1. β-Si3N4(0001) (NH2: 6.0/nm², NH: 6.0/nm²), reaction N-H* + Al(OMe)3 → N-Al(OMe)2* + MeOH (first ligand exchange), A_cell = 1.50 nm²: r2SCAN+rVV10 (remark: not checked against measurements) ΔE_ads of the pre-reaction complex (negative when bound) -2.14 eV, net energy change from isolated reactants to isolated products -0.84 eV, reaction energy from separated reactants to separated products at the most favorable site found -1.32 eV, ΔE (separated reactants → adsorbed products, before desorption) -1.40 eV, desorption energy of the gas-phase product 0.56 eV
2. a 5-atom Re cluster on bare θ-TaN(0001), ending in Ta, lowest form found, unreacted with the surface: PBEsol (remark: the same calculation in r2SCAN+rVV10 missed its lab check; a larger cell may hold a lower, longer shape) per-atom dissociation energy of the supported cluster into isolated adatoms 0.25 eV, energy required to detach a single atom from the cluster onto the bare surface as an isolated adatom 0.26 eV, energy per atom relative to the bulk metal 0.92 eV, per-atom atomisation energy of the adsorbed cluster into gas-phase atoms, leaving the clean slab 7.87 eV, energy cost of dividing into two surface-bound clusters with 3 and 2 atoms 1.05 eV